Computed values

At the transition-state theory on optB88-vdW//r2SCAN+rVV10 level, the reaction EtI → I* + C2H5* (EtI = iodoethane) on bare (0001) face of ruthenium (1.01 nm² periodic slab, gas held at 10 Pa) (remark: r2SCAN+rVV10 missed its lab check on sticking probabilities; its electronic state is in doubt; with estimated vibrations) shows a log10 of the rate constant of the reaction from the adsorbed state in s⁻¹ (250 °C) of 12.0.